According to r2SCAN meta-GGA, an O atom (bonded to 3 Ga; 3.95 Å from the defect) at an O vacancy (charge +2; the missing O was bonded to 2 In and 2 Ga; nearest metals Ga at 2.0 Å, Ga at 2.1 Å, In at 2.4 Å, In at 2.5 Å and Ga at 3.2 Å) in amorphous indium-gallium oxide (1:1 In:Ga) (remark: such values missed their lab check; a learned potential made the glass) has an electric quadrupole coupling constant C_Q of the O-17 nucleus of 5.75 MHz and an electric field gradient asymmetry parameter of 0.43.
At the r2SCAN meta-GGA level, an O atom (bonded to 1 In, 1 Ga and 1 Zn at 1.95 to 2.10 Å) in In-Ga-Zn oxide (amorphous, 1:3:2 metal atomic ratio) (defect-free, melt-quenched sample 8) (remark: such values missed their lab check; a learned potential made the glass) shows an electric quadrupole coupling constant C_Q of the O-17 nucleus of 4.75 MHz and an electric field gradient asymmetry parameter of 0.24.